## baddeleyite-type (P21/c) ZrO₂ with Al substituting 6.25% of the cations, dopant-compensating vacancies on 1.56% of the O sites and additional uncompensated vacancies on 1.56% of the O sites, zero pressure, one Zr₃₀Al₂O₆₂ SQS
DFT (PBEsol) results
remark: not checked against measurements
calculated bandgap energy (counting any defect levels): 0.81 eV

## nitrogen-doped polar orthorhombic ZrO₂ (space group Pca2_1), N on 6.25% of anion sites, compensating V_O on 3.12% of O sites, unstrained Zr₃₂O₅₈N₄ supercell
HSE06 on r2SCAN+rVV10 geometries results
remark: not checked against measurements; the polar phase is strongly distorted; a more distorted form of the stress-free polar phase is lower
calculated bandgap energy (counting any defect levels): 4.48 eV

## rock salt AlN with La on 8.33% of the cation sites, stress-free, one quasi-random Al44La4N48 cell
DFT (PBEsol) results
remark: the same calculation in HSE06 missed its lab check
calculated bandgap energy (counting any defect levels): 2.39 eV

## perovskite SrTiO₃:Ba (3 Ba_Sr per 4 f.u.), lowest arrangement found, (001) film at -2% biaxial strain, space group P4mm
DD-PBE0 on r2SCAN+rVV10 geometries results
remark: not checked against measurements; for one orientation of the dopants
calculated bandgap energy: 3.37 eV